First-principles data

- low-density amorphous structure of InGaZnO4 at 5.53 grams per cubic centimetre, O atom (bonded to 3 In and 1 Zn at 2.04 to 2.55 Å), quenched structure 8, no defects: DFT (r2SCAN) (remark: such values missed their lab check; a learned potential made the glass) C_Q (e²qQ/h) of ¹⁷O 2.62 MHz, electric-field-gradient (EFG) asymmetry η 0.45